At the r2SCAN meta-GGA level, B1 Si1 Ti4 in P4/mcc, #124 shows a volume of 14 Å^3/atom. At the r2SCAN meta-GGA level, Pd1 Ru1 Sn2 Ta2 in I-42d, #122 shows a volume of 20 Å^3/atom.